Calculated properties

DFT (r2SCAN) gives CsLiAgCl2I in P21 a mean interatomic distance between lithium and its 2 nearest neighbouring atoms of 2.286 Å and a mean interatomic distance between silver and its 2 nearest neighbouring atoms of 2.570 Å.